Task: estimate the PBEsol result for Cd4Ag4Bi3Sb (space group I4mm) (on the lattice of Mg4Ag4Bi3Sb).
Answer: elastic stiffness constant C33 111.2 GPa, elastic stiffness constant C44 3.81 GPa, Poisson's ratio ν_H in the Hill approximation 0.441, isotropic aggregate V_P 2.902 km/s, polycrystalline shear wave velocity 0.947 km/s and Debye temperature derived from elastic moduli 113.2 K